| compound | symmetry | system | theory | remark | result |
|---|---|---|---|---|---|
| amorphous In-Ga-Zn-O (In:Ga:Zn = 2:1:1) | - | O atom (bonded to 2 In, 1 Ga and 1 Zn; 2.79 Å from the defect) at an O vacancy with one H 3.7 Å away (charge -1; as H on metal; the missing O was bonded to 1 In, 1 Ga and 1 Zn; the metals nearest to the vacant site are In at 2.2 Å, In at 2.6 Å, Ga at 3.3 Å, Zn at 3.6 Å and Ga at 3.8 Å) | r²SCAN | such values missed their lab check; a learned potential made the glass; it may ionize in a larger cell; metals trap two of the electrons, and in HSE06 such forms are almost never as stable as charge +1; includes a lasting rearrangement of the glass | quadrupole coupling C_Q of ¹⁷O -1.11 MHz; field-gradient asymmetry η 0.58 |
| gaseous Cu(hfac)(vtms) | - | name: (hexafluoroacetylacetonato)(vinyltrimethylsilane)copper | G0W0@ωB97X-D3(BJ)//ωB97X-D3(BJ) | not checked against measurements | binding energy of occupied level 25 (counted from the highest, with levels of like energy grouped) 16.8 eV; binding energy of occupied level 26 (counted from the highest, with levels of like energy grouped) 16.8 eV; binding energy of occupied level 27 (counted from the highest, with levels of like energy grouped) 16.9 eV; binding energy of occupied level 28 (counted from the highest, with levels of like energy grouped) 18.1 eV; binding energy of occupied level 29 (counted from the highest, with levels of like energy grouped) 18.2 eV; binding energy of occupied level 30 (counted from the highest, with levels of like energy grouped) 19.8 eV |
| formation of Al(C2H4)(C2H5)2 and HCl from Al(C2H5)3 and a free Cl atom via gas-phase abstraction | - | - | ωB97X-D3(BJ) | - | C-H distance (reacting bond in the first reactant) 1.10 Å; C-H Mayer bond order (reacting bond in the first reactant) 0.96; Hirshfeld charge on the Al in the first reactant 0.57 e; Hirshfeld charge on the C at the reaction site in the first reactant -0.12 e |
| baddeleyite (ZrO2) | - | Ir_{Zr} defect, net spin 1 μB at charge -4 and 0 μB at charge -5 | DD-r2SCAN | it has rearranged away from the named sites; one charge is never the lowest (negative U); the host also self-traps holes; such values missed their lab check | vertical emission energy if radiative (hole capture at charge -5) 3.76 eV; vertical photoionization energy (hole release from charge -4) 5.86 eV |
| gas-phase reaction Hf(MeCp)2(CH3)2 + cyclo[OSiH2OSiH2OSiH2] → Hf(OSiH2OSiH2OSiH2(cyclo[C(CH3)CHCHCHCH]))(MeCp)(CH3)2 | - | second reactant: a molecular model of a siloxane ring of three Si; surface modeled: silica | PBE0-D3(BJ)//ωB97X-D3(BJ) | not checked against measurements | reaction enthalpy at 298 K 50.4 kJ/mol |
| amorphous In-Ga oxide (In:Ga = 2:1) | - | O atom (neighbours Ga at 1.88 Å (which has 5 O), In at 2.03 Å (4 O), In at 2.28 Å (6 O), In at 2.31 Å (6 O); 3.87 Å from the defect) at an O vacancy (charge +2; the missing O was bonded to 2 In and 1 Ga; nearest metals Ga at 2.0 Å, In at 2.0 Å, In at 2.5 Å, In at 3.4 Å and In at 3.4 Å) | LAK with a full core hole on r2SCAN geometries | such values missed their lab check; a learned potential made the glass | shift of the onset of the O K-edge absorption (relative to the same atom without the defect) -0.52 eV; shift of the centroid of the O K-edge absorption (relative to the same atom without the defect) -0.14 eV |
| the aqueous cleavage of the Si-N bond of Si(OSiH3)(NH2)2-NHSiH3 (a cluster model of silicon oxynitride) by H2F3⁻ | - | 3 further explicit waters, etchant at 1 mol/L, associative path | r2SCAN-D4/SMD//B3LYP-D4 | this method missed its lab check; in ωB97M-V/SMD it lies below a neighboring minimum, so is no barrier from that side | Gibbs energy of the fourth transition state relative to the separated reactants (H transfer, 25 °C) -63.3 kJ/mol |
| rutile TiO2 | #136 | Ga_{Ti} defect, net spin 1 μB at charge 0 and 0 μB at charge -1 | HSE | depends on the cell's size; such values missed their lab check | effective phonon energy (charge 0, along the 0/-1 configuration coordinate) 26 meV; relaxation energy (charge -1, from the geometry of charge 0) 1.42 eV; Huang Rhys factor (charge -1, from the geometry of charge 0) 43; effective phonon energy (charge -1, along the 0/-1 configuration coordinate) 29 meV; emission width at 0 K (electron capture at charge 0) 0.53 eV |
| amorphous In-Ga mixed oxide with a molar In-to-Ga ratio of 1:1 | - | O atom (bonded to 2 In and 1 Ga at 1.83 to 2.10 Å), defect-free, quenched sample 6 | LAK on r2SCAN geometries | such values missed their lab check; a learned potential made the glass | quadrupole coupling C_Q of ¹⁷O 3.72 MHz |
| amorphous Ga-Zn oxide (Ga:Zn = 1:1) | - | Ga atom (bonded to 5 O; 2.64 Å from the defect) at an O vacancy holding one H (charge -1; as H on metal; the missing O was bonded to 2 Ga and 1 Zn; nearest metals Ga at 1.2 Å, Ga at 1.7 Å, Zn at 2.7 Å, Ga at 3.5 Å and Zn at 3.6 Å) | r²SCAN | not checked against measurements; a learned potential made the glass; metals trap two of the electrons; without the cell's charged background, about 0.2 eV higher per unit of positive charge; with the core hole its sign may differ | initial-state Ga 1s binding-energy shift (relative to its element's mean in the defect-free film) 0.08 eV; initial-state Ga 1s binding-energy shift (relative to the same atom without the defect) 0.07 eV |
| Si–N bond cleavage by aqueous H2F3⁻ in the silicon nitride cluster model Si(NHSiH3)(NH2)2-NHSiH3 | - | 3 further explicit waters, etchant at 1 mol/L, associative path | LC-ωPBE-D3(BJ)/SMD//B3LYP-D4 | this method missed its lab check; probably overstates the barrier, as another protonated group would leave first; ωB97M-V's Si-N barriers are far below those from measured etch rates | Gibbs energy barrier at 25 °C (largest rise from the reactants or any minimum reached first) 42.3 kJ/mol; log10 of the Eyring rate per bond in s⁻¹ (25 °C, 1 mol/L of etchant) 5.4 |
| the reaction Ru(cod)(CO)3* → Ru(cyclo[CCH2CH2CHCHCH2CH2CH])(CO)3* + H* on Ru(0001) | - | cod: 1,5-cyclooctadiene | harmonic transition-state theory on r2SCAN+rVV10//rev-vdW-DF2 | the same calculation in rev-vdW-DF2 missed its lab check on barriers; a ligand is bound by another atom than usual; an adsorbate's ring lies on the surface, and has nearly left its metal | log10 of the backward rate constant in s⁻¹ (300 °C, per site at unit coverages) 3.9 |
| surface reaction CH3C(O)2CHC(CH2)O* + O* ⟶ CH3C(O)2CHC(CH)O* + OH* on the Ir(100) slab | - | - | rev-vdW-DF2 | this method missed its lab check | activation barrier from the separately adsorbed reactants 1.23 eV |
| amorphous In-Ga mixed oxide with a molar In-to-Ga ratio of 1:2 | - | O atom (neighbours Ga at 1.91 Å (which has 4 O), Ga at 1.92 Å (3 O), In at 2.24 Å (6 O); H at 2.28 Å; 1.93 Å from the defect) at an O vacancy with one H 3.7 Å away (charge 0; as H on metal; the missing O was bonded to 3 Ga; the metals nearest to the vacant site are Ga at 1.7 Å, In at 2.2 Å, In at 2.3 Å, In at 3.0 Å and Ga at 3.4 Å) | HSE06 on r2SCAN geometries | not checked against measurements; a learned potential made the glass; this form is never the stable one in HSE06 | isotropic ¹⁷O hyperfine coupling -76.0 MHz; principal ¹⁷O hyperfine value (smallest in size) -64.0 MHz; principal ¹⁷O hyperfine value (middle in size) -64.0 MHz; principal ¹⁷O hyperfine value (largest in size) -99.0 MHz |
| ordered Hf0.5Zr0.5O2 | #4 | Rh_{Zr} defect, an ordered alloy | HSE | less sure for a partly filled d or f shell; a charge may not be stable; the host's gap may be too narrow | transition level above valence band (+2/+1) 0.44 eV; transition level below conduction band (+2/+1) 5.29 eV |
| CdTe | F-43m | in uniaxial strain normal to (110), lateral lattice held | RPBE | - | true tensile stress (at 1.2% tensile strain) 0.59 GPa; true tensile stress (at 3% tensile strain) 1.41 GPa; true tensile stress (at 6% tensile strain) 2.60 GPa; true tensile stress (at 9% tensile strain) 3.53 GPa; true tensile stress (at 12% tensile strain) 4.19 GPa; true tensile stress (at 15% tensile strain) 4.59 GPa |
| monoclinic HfO2 | P21/c | Ca on Hf's site next to Nb on Hf's site, charge -1, atom: Nb with 7 O at 1.87 to 2.28 Å, part of the defect | PBEsol ΔSCF on r2SCAN geometries | such values missed their lab check, which had only other elements | core-level Nb 3d binding-energy shift (relative to Nb on Hf's site at charge +1) -0.59 eV |
| ZnO | - | Na_{Zn}–Cu_{Zn} center, charge -1, spin 1/2, about Cs symmetry, nucleus: O with 3 Zn at 1.95 to 1.97 Å and 1 Cu at 2.00 Å, 2.0 Å from the atom with the most spin, mean of 2 alike | r2SCAN on HSE06 geometries | in a test radical the isotropic part was over 25% off the all-electron value | isotropic ¹⁷O hyperfine coupling a -21.0 MHz; axial ¹⁷O hyperfine coupling b (A∥ = a + 2b) -9.88 MHz |
| Si migration along the Σ5 (310)[001] symmetric tilt grain boundary in fcc Al | - | - | r²SCAN | this method missed its lab check | segregation energy from its most stable site in bulk Al (negative if bound) -0.29 eV |
| AlN | - | Ti_{Al} defect, charge 0, spin 1/2, about Cs symmetry, nucleus: Al with 4 N at 1.88 to 1.90 Å, 3.03 Å from the atom with the most spin, mean of 2 alike | PBEsol on HSE06 geometries | the isotropic part lacks core polarization | isotropic ²⁷Al hyperfine coupling a 21.7 MHz; axial ²⁷Al hyperfine coupling b (A∥ = a + 2b) 0.66 MHz |
| Mo(110) surface with a 1/2 ML (2×1) oxygen overlayer in threefold sites | - | C atom (in C4H10N; bonded to 2 H, N and C; one of 2 alike) of reacted Hf(NEt2)4 (split into C12H30HfN3 (on O) and C4H10N (on Mo)), coverage 0.55 per nm² | r2SCAN+rVV10 | other products may be lower | shortest bond length C-H 1.09 Å; longest bond length C-H 1.10 Å; bond length C-N 1.49 Å; bond length C-C 1.51 Å; height above the adsorbate-free surface's top heavy atom 1.8 Å |
| chlorine-doped anatase TiO2 (I41/amd), 0.781% O-site substitution, 4.6×10²⁰ cm⁻³ | - | periodic array of neutral dopants, at the undoped r2SCAN lattice, site symmetry m, no spin-orbit coupling | TASK on r2SCAN geometries | not checked against measurements; another form is close in energy, and other methods may prefer it | shift of the valence band edge on doping (aligned at the host's cores) -0.024 eV; spectral weight kept by the valence band edge 95 %; share of the valence band edge on Cl 0.4 %; shift of the conduction band edge on doping (aligned at the host's cores) 0.033 eV; spectral weight kept by the conduction band edge 97 %; share of the conduction band edge on Cl 0.0 % |
| dimerized Ge(100)-(2×1) with one terminal Ge-Br bond per dimer atom | - | etch step H(g) → H (on the site's neighbour Ge), with the surface's Ge-Ge parted (the first reaction of H• near the Ge-Ge back bond of (*Ge)2(*GeBr)GeBr), 1.28 nm² cell | r2SCAN+rVV10 | - | change in the cell's outward dipole (with the products adsorbed, from the surface before the step) -0.04 e Å |
| Cu | #225 | Co_Cu-C_i pair, 108-site supercell, 1.77 Å apart, sharing 4 host neighbours, C beside 5 Cu | r²SCAN | the functionals find different magnetic states; a lower filling of the d orbitals may be missing | magnetic moment of Co 1.16 μB; magnetic moment of C 0.02 μB |
| β-Si3N4(0001) with 6.0 NH2 and 6.0 NH per nm² | - | gain peak (mostly the wag of NH2 bonded to two Si) in the infrared difference spectrum (after less before, reacting groups only, field normal to the surface, 20 cm-1 line width) of the step N-H* + MoCl5 → N-MoCl4* + HCl, 1.5 nm² cell | r2SCAN+rVV10 | such values missed their lab check in r2SCAN+rVV10; other bonds also changed, which the equation doesn't show; the product may have lower forms | harmonic wavenumber 1255 cm-1 |
| the aqueous cleavage of the Si-N bond of Si(NHSiH3)(NH2)2-NH2 (a cluster model of silicon nitride) by acid hydrolysis with H3O⁺ | - | 3 further explicit waters, etchant at 1 mol/L, associative path | LC-ωPBE-D3(BJ)/SMD//B3LYP-D4 | this method missed its lab check | Gibbs energy of the first transition state relative to the separated reactants (Si-O forms, 25 °C) -8.8 kJ/mol; Gibbs energy of the first intermediate relative to the separated reactants (adduct, 25 °C) -22.9 kJ/mol; Gibbs energy of the second intermediate relative to the separated reactants (adduct, 25 °C) -11.9 kJ/mol; Gibbs energy of the third intermediate relative to the separated reactants (adduct, 25 °C) -2.7 kJ/mol; Gibbs energy of the fourth intermediate relative to the separated reactants (adduct, 25 °C) -77.3 kJ/mol |
| Ti2CN | #141 | interstitial Ta diffusion, an ordered alloy | r²SCAN | - | Bader charge of Ta (in the lowest state) 2.09 e; magnetic moment of Ta (in the lowest state) 0 μB; relaxation volume (in the lowest state) 24.8 Å³; shortest Ta-C distance (in the lowest state) 2.12 Å; shortest Ta-N distance (in the lowest state) 2.14 Å |
| sapphire (Al2O3) | - | La_{Al}–Hf_{Al} center, charge +2, spin 1/2, about C1 symmetry, nucleus: La with 11 O at 2.13 to 3.06 Å, part of the defect, 4.13 Å from the atom with the most spin | r2SCAN on HSE06 geometries | - | net spin on the atom (in its Voronoi cell) 0.035 electrons |
| Si(100)-(2×1), with one Cl on each dimer atom | - | O atom (in C4H12O4Ti; bonded to C and Ti; O-C 1.40 Å, O-Ti 1.81 Å; one of 2 alike) of reacted Ti(OMe)4 (turned into C4H12ClO4Ti (with Cl from the slab, on Si)), coverage 0.85 per nm² | HSE06 ΔSCF on r2SCAN+rVV10 geometries | its lab check passed, but had no case like this; other products may be lower | core-level O 1s binding energy (from the vacuum level of the adsorbate-free surface, calibrated to one measured line) 536.49 eV |
| amorphous SiC:H with a hydrogen content of 42 at.% (simulation cell Si40C44H60) | - | reaction Si-C + HBr → Si-Br + H-C of one molecule with one Si-C bond, at one 1.89 Å bond picked for a low product, with the attacked Si bonded to 4 C, and the leaving C to 1 H and 3 Si at angles of 84°, 113° and 116° to the bond | r2SCAN+rVV10 | this method missed its lab check on reaction energies; the glass is a bond-switching model | free energy of reaction (each gas at 1 bar, 25 °C) -0.91 eV; free energy of reaction (each gas at 1 bar, 400 °C) -0.32 eV; free energy of reaction (each gas at 1 bar, 900 °C) 0.45 eV |
| reaction AlH3(N(CH3)3)* → AlH3* + N(CH3)3* on Al/Sc-terminated Al3Sc(111) precovered with 2.5 (MeCp) per nm² | - | 2.03 nm² cell | r2SCAN+rVV10//rev-vdW-DF2 | the same calculation in rev-vdW-DF2 missed its lab check on clean surfaces' barriers; the surface itself rearranges; the layer rearranges into a higher form than its reference, and a lower one may exist; may include a further rebuilding of the surface | energy of the transition state relative to the gas-phase reactant -0.36 eV |
| P on Si's site with added H near the interface of nitrided SiO2 on the polar faces of 4H-SiC | - | 3.3 Å into the 4H-SiC from interface 1, the Si face, (0001), of 4H-SiC against nitrided SiO2 | TASK | one site in one model; the passivant doesn't stay bonded at the defect; the same calculation in HSE06 missed its lab check | transition level above valence band of 4H-SiC (+1/0) 1.24 eV |